First-principles data

Task: estimate the PBEsol ΔSCF on r2SCAN+rVV10 geometries result for a C atom (bonded to 3 H and C; one of 4 alike) of intact adsorbed Hf(NEtMe)4 on bare TiN(100) (coverage 0.56 per nm²) (remark: its lab check passed, but had no case like this; the hole is probably overscreened in this small cell; a charge-transfer final state, so the main line may lie higher).
Answer: core-level C 1s binding energy (from the Fermi level, calibrated to one measured line) 286.17 eV

Q: What does r²SCAN give for a Ga atom (bonded to 4 O; 3.88 Å from the defect) at an O vacancy (charge +2; the missing O was bonded to 1 In, 1 Ga and 1 Zn; nearest metals In at 2.2 Å, Ga at 2.5 Å, Zn at 2.7 Å, Zn at 2.7 Å and In at 3.5 Å) in amorphous mixed oxide of indium, gallium and zinc in the atomic proportions 3:2:1 (remark: not checked against measurements; a learned potential made the glass; without the cell's charged background, about 0.2 eV higher per unit of positive charge; with the core hole its sign may differ)?
A: The initial-state Ga 1s binding-energy shift (relative to its element's mean in the defect-free film) is -0.08 eV and the initial-state Ga 1s binding-energy shift (relative to the same atom without the defect) is -0.04 eV.

Task: estimate the LAK with a full core hole on r2SCAN geometries result for an O atom (of a hydroxyl; neighbours Ga at 1.87 Å (which has 4 O), In at 2.17 Å (6 O); H at 1.016 Å; 1.02 Å from the defect) at interstitial H (charge +1; as a hydroxyl; nearest metals Ga at 2.3 Å, In at 2.5 Å, Ga at 2.7 Å, Ga at 2.8 Å and In at 3.1 Å) in amorphous indium-gallium oxide (1:2 In:Ga) (remark: such values missed their lab check; a learned potential made the glass).
Answer: shift of the onset of the O K-edge absorption (relative to the same atom without the defect) 1.84 eV and shift of the centroid of the O K-edge absorption (relative to the same atom without the defect) 1.05 eV

Q: What does TASK give for V_O + H near the interface of m-HfO2(001) on amorphous SiO2 (0.2 Å into the monoclinic HfO2 from interface 1) (remark: one site in one model; the defect moves or rebonds away from this site; includes a wider rearrangement of the stack; its depth differs with its charge; the same calculation in HSE06 missed its lab check)?
A: The transition level above valence band of monoclinic HfO2 (+1/-1) is 4.50 eV.